We ran hybrid DFT (HSE06) on PtAlSn (space group F-43m) (remark: doubtful: it includes the strain energy of another functional's geometry) and found that its mixing enthalpy with respect to Fm3̄m PtSn₂ and Fm3̄m PtAl₂ is -14.16 meV atom⁻¹.